Task: estimate the r2SCAN meta-GGA result for Tl2Ni(CN)4 (P2_1/c, No. 14).
Answer: Bader partial charge averaged over Tl sites 0.82 e, Bader partial charge averaged over Ni sites 0.72 e, Bader partial charge averaged over C sites 0.84 e and Bader partial charge averaged over N sites -1.44 e

Task: estimate the r2SCAN meta-GGA result for Li2PtH6 (Fm-3m, No. 225).
Answer: mean Bader basin volume V_Bader of Li 3.8 Å3, mean Bader basin volume V_Bader of Pt 21.6 Å3 and mean Bader basin volume V_Bader of H 7.6 Å3

Task: estimate the r2SCAN meta-GGA result for CaIrZnSi2 (I-4m2).
Answer: Fermi-level DOS projected onto Ca 3d orbitals (per eV per Ca atom) 0.41, Fermi-level DOS projected onto Ir 5d orbitals (per eV per Ir atom) 0.85, Fermi-level DOS projected onto Zn 3d orbitals (per eV per Zn atom) 0.027 and Fermi-level DOS projected onto Si 3p orbitals (per eV per Si atom) 0.39

Q: What does r2SCAN+rVV10 give for 237Np Mössbauer spectroscopy of SrHgNpBr6 (P312, No. 149)?
A: The Np IS vs. NpAl2 is 0.00 mm/s.

Q: What does r2SCAN meta-GGA give for CaY2Zr3N6 (C2/m, No. 12)?
A: The Fermi-level DOS projected onto Ca 3d orbitals (per eV per Ca atom) is 0.13, the Fermi-level DOS projected onto Y 4d orbitals (per eV per Y atom) is 0.29, the Fermi-level DOS projected onto Zr 4d orbitals (per eV per Zr atom) is 0.38 and the Fermi-level DOS projected onto N 2p orbitals (per eV per N atom) is 0.071.

Q: What does r2SCAN+U give for Ca8Mn5Ti3O24 (P4/mmm, No. 123)?
A: The n(Mn 3d) per atom summed over filled states is 4.8, the mean energy of the filled manganese 3d states measured from the valence band edge is -4.51 eV, the n(Ti 3d) per atom summed over filled states is 2.0, the mean energy of the filled titanium 3d states measured from the valence band edge is -3.84 eV, the n(O 2p) per atom summed over filled states is 5.1 and the mean energy of the filled oxygen 2p states measured from the valence band edge is -2.74 eV.

Task: estimate the r2SCAN meta-GGA result for Ti4CN3 (Pm-3m, No. 221).
Answer: bulk modulus 290 GPa

Task: estimate the r2SCAN meta-GGA result for Ca2Ir2InGa3 (Cm, No. 8).
Answer: unscreened Drude plasma energy 4.69 eV, lowest principal unscreened plasma frequency 2.87 eV, lowest plasmon energy ħω_pl 13.70 eV, Q_LSP (−ε′/ε″) at 633 nm 0.48, solar absorptance of an opaque sample 41 % and T_lum (film thickness 10 nm) 36 %